Simulation summary

Within r2SCAN, N-adsorbed fcc Rh(110), 1 N atom per simulation cell (123 Å² surface cell) is found to have an average Rh-N bonding distance, added atoms to substrate atoms of 1.79 Å. Within r2SCAN, MnP-type RhSi(010) under a thin melt-quenched TiN layer (layer of 44 atoms per nm², mean of 2 samples, 142 Å² surface cell) (remark: a learned potential made the layer) is found to have an average Rh-N bonding distance, added atoms to substrate atoms of 2.13 Å, an average Rh-Ti bonding distance, added atoms to substrate atoms of 2.96 Å, an average Si-N bonding distance, added atoms to substrate atoms of 1.83 Å and an average Si-Ti bonding distance, added atoms to substrate atoms of 2.74 Å.